Calculated properties

Crystal; Symmetry; Case; Method; Remark; Mean phonon-defect scattering rate at 1.5 THz (force-constant perturbation only) [ns⁻¹]; Mean phonon-defect scattering rate at 2 THz (force-constant perturbation only) [ns⁻¹]; Mean phonon-defect scattering rate at 3 THz (force-constant perturbation only) [ns⁻¹]; Mean phonon-defect scattering rate at 4 THz (force-constant perturbation only) [ns⁻¹]
wurtzite ZnO; P6₃mc; P_O center, [defect] = 1×10²⁰ cm⁻³, q = -1, ignoring scattering from mobile carriers; HSE06 (partly with r2SCAN force constants) + T-matrix and Boltzmann transport; "the same calculation in r2SCAN missed its lab check on dopants that give free carriers; the defect's scattering is probably a little low; the change in the bonds probably reaches beyond the atoms calculated"; 3.1; 15; 55; 49